DFT results

With PBEsol, we obtain for Mo substituting for In in InGaO3 in R32 (1 in 8) (remark: doubtful: it includes the strain energy of another functional's geometry) a substitution energy of 0.71 eV.